Calculated properties

An In atom (bonded to 4 O; to 5 O without the defect; 2.78 Å from the defect) at an O vacancy holding one H (charge +1; as H on metal; the missing O was bonded to 2 In, 1 Ga and 1 Zn; nearest metals In at 2.0 Å, Zn at 2.1 Å, Ga at 2.2 Å, In at 2.8 Å and Zn at 3.2 Å) in amorphous form of InGaZnO4 was studied in HSE06 on r2SCAN geometries (remark: such values missed their lab check, which had only other elements; a learned potential made the glass; the sign means little, as η is near 1), where its quadrupole coupling C_Q of ¹¹⁵In equals 250 MHz. Within r2SCAN, an In atom (bonded to 7 O at 2.16 to 2.42 Å) in amorphous multicomponent oxide with In, Ga and Zn cations in a mole ratio of 10:1:1 (defect-free, quenched sample 2) (remark: such values missed their lab check, which had only other elements; a learned potential made the glass) is found to have a quadrupole coupling C_Q of ¹¹⁵In of -131 MHz and a field-gradient asymmetry η of 0.80. An In atom (bonded to 5 O at 2.10 to 2.21 Å) in amorphous multicomponent oxide with In, Ga and Zn cations in a mole ratio of 2:1:1 (defect-free, quenched sample 4) was studied in r2SCAN (remark: such values missed their lab check, which had only other elements; a learned potential made the glass), where its quadrupole coupling C_Q of ¹¹⁵In equals -195 MHz and its field-gradient asymmetry η equals 0.12. Within LAK on r2SCAN geometries, an In atom (bonded to 5 O; 2.92 Å from the defect) at interstitial H (charge +1; as a hydroxyl; nearest metals Zn at 2.5 Å, Zn at 2.5 Å, In at 2.7 Å, In at 2.9 Å and Zn at 3.1 Å) in amorphous In-Zn-O with In:Zn = 1:2 (remark: such values missed their lab check, which had only other elements; a learned potential made the glass; includes a lasting rearrangement of the glass; the sign means little, as η is near 1) is found to have a quadrupole coupling C_Q of ¹¹⁵In of 82 MHz. An In atom (bonded to 5 O at 2.03 to 2.27 Å) in amorphous multicomponent oxide with In, Ga and Zn cations in a mole ratio of 5:1:3 (defect-free, quenched sample 4) was studied in r2SCAN with semicore states (remark: such values missed their lab check, which had only other elements; a learned potential made the glass), where its quadrupole coupling C_Q of ¹¹⁵In equals -234 MHz. An In atom (bonded to 6 O at 2.13 to 2.58 Å) in amorphous In-Ga oxide (In:Ga = 1:1) (defect-free, quenched sample 2) was studied in r2SCAN with semicore states (remark: such values missed their lab check, which had only other elements; a learned potential made the glass), where its quadrupole coupling C_Q of ¹¹⁵In equals -188 MHz. An In atom (bonded to 6 O at 2.11 to 2.49 Å) in amorphous multicomponent oxide with In, Ga and Zn cations in a mole ratio of 4:1:1 (defect-free, quenched sample 2) was studied in r2SCAN with semicore states (remark: such values missed their lab check, which had only other elements; a learned potential made the glass; the sign means little, as η is near 1), where its quadrupole coupling C_Q of ¹¹⁵In equals 174 MHz. Within r2SCAN with semicore states, an In atom (bonded to 6 O at 2.18 to 2.44 Å) in amorphous In-Ga-O with In:Ga = 1:2 (defect-free, quenched sample 2) (remark: such values missed their lab check, which had only other elements; a learned potential made the glass) is found to have a quadrupole coupling C_Q of ¹¹⁵In of 192 MHz. Within r2SCAN with semicore states, an In atom (bonded to 5 O at 2.11 to 2.38 Å) in amorphous multicomponent oxide with In, Ga and Zn cations in a mole ratio of 2:1:2 (defect-free, quenched sample 4) (remark: such values missed their lab check, which had only other elements; a learned potential made the glass) is found to have a quadrupole coupling C_Q of ¹¹⁵In of -231 MHz. Within HSE06 on r2SCAN geometries, an In atom (bonded to 5 O; 3.09 Å from the defect) at an O vacancy (charge 0; the missing O was bonded to 3 In and 1 Zn; nearest metals Zn at 1.6 Å, In at 1.9 Å, In at 2.5 Å, In at 2.9 Å and In at 3.1 Å) in amorphous In-Ga-Zn oxide (In:Ga:Zn = 3:1:2) (remark: such values missed their lab check, which had only other elements; a learned potential made the glass; it may ionize in a larger cell) is found to have a quadrupole coupling C_Q of ¹¹⁵In of 301 MHz. An In atom (neighbours O at 2.04, 2.07, 2.11, 2.19 and 2.34 Å; nearest metal Ga at 3.31 Å; 2.31 Å from the defect) at an O vacancy (charge +2; the missing O was bonded to 3 In; nearest metals In at 2.3 Å, In at 2.4 Å, In at 2.7 Å, Ga at 3.0 Å and Zn at 3.1 Å) in amorphous multicomponent oxide with In, Ga and Zn cations in a mole ratio of 4:2:3 was studied in r2SCAN (remark: such values missed their lab check, which had only other elements; a learned potential made the glass; includes a lasting rearrangement of the glass), where its quadrupole coupling C_Q of ¹¹⁵In equals -360 MHz and its field-gradient asymmetry η equals 0.44. Within HSE06 on r2SCAN geometries, an In atom (neighbours O at 2.05, 2.15, 2.17 and 2.24 Å; H at 1.92 Å; nearest metal In at 3.11 Å; 1.92 Å from the defect) at an O vacancy holding one H (charge -1; as H on metal; the missing O was bonded to 3 In; nearest metals In at 2.0 Å, In at 2.0 Å, In at 2.2 Å, In at 3.3 Å and In at 3.8 Å) in amorphous In-Zn-O with In:Zn = 2:1 (remark: such values missed their lab check, which had only other elements; a learned potential made the glass; the structure isn't a minimum in HSE06; it may ionize in a larger cell; metals trap two of the electrons, and in HSE06 such forms are almost never as stable as charge +1; includes a lasting rearrangement of the glass) is found to have a quadrupole coupling C_Q of ¹¹⁵In of -193 MHz and a field-gradient asymmetry η of 0.82. Within HSE06 on r2SCAN geometries, an In atom (bonded to 6 O; 3.72 Å from the defect) at interstitial H (charge -1; as H on metal; nearest metals Zn at 1.7 Å, Ga at 1.9 Å, Ga at 2.5 Å, Ga at 2.8 Å and Zn at 3.1 Å) in amorphous multicomponent oxide with In, Ga and Zn cations in a mole ratio of 1:2:1 (remark: such values missed their lab check, which had only other elements; a learned potential made the glass; usually not the lowest form at this charge; includes a lasting rearrangement of the glass) is found to have a quadrupole coupling C_Q of ¹¹⁵In of 307 MHz. An In atom (bonded to 5 O; 3.78 Å from the defect) at interstitial H (charge -1; as a hydroxyl; nearest metals Zn at 2.5 Å, In at 2.7 Å, Zn at 2.7 Å, In at 3.0 Å and Ga at 3.1 Å) in amorphous multicomponent oxide with In, Ga and Zn cations in a mole ratio of 2:2:1 was studied in HSE06 on r2SCAN geometries (remark: such values missed their lab check, which had only other elements; a learned potential made the glass; metals trap two of the electrons, and in HSE06 such forms are almost never as stable as charge +1), where its quadrupole coupling C_Q of ¹¹⁵In equals 102 MHz. An In atom (bonded to 6 O; 3.28 Å from the defect) at interstitial H (charge -1; as H on metal; nearest metals Ga at 1.5 Å, Ga at 2.6 Å, Ga at 2.9 Å, In at 2.9 Å and In at 3.3 Å) in amorphous In-Ga oxide (In:Ga = 2:1) was studied in LAK on r2SCAN geometries (remark: such values missed their lab check, which had only other elements; a learned potential made the glass; usually not the lowest form at this charge; includes a lasting rearrangement of the glass), where its quadrupole coupling C_Q of ¹¹⁵In equals 115 MHz. Within r2SCAN with semicore states, an In atom (bonded to 5 O at 2.04 to 2.56 Å) in amorphous In-Zn oxide (In:Zn = 5:1) (defect-free, quenched sample 1) (remark: such values missed their lab check, which had only other elements; a learned potential made the glass) is found to have a quadrupole coupling C_Q of ¹¹⁵In of 368 MHz.